Simulation summary

compound, system, method, remark, log10(kf/s⁻¹) at 200 °C, log10(kf/s⁻¹) at 300 °C, log10(kf/s⁻¹) at 400 °C, base-10 logarithm of the per-site reverse rate constant in s⁻¹ at 300 °C and unit coverages
reaction Mo(PhEt)* → Mo* + PhEt* on Mo(321), PhEt: ethylbenzene, harmonic transition-state theory on optB88-vdW//rev-vdW-DF2, "the same calculation in rev-vdW-DF2 missed its lab check on barriers; the barrier may be too low, as DFT didn't follow the whole path", 4.5, 6.1, 7.2, 6.9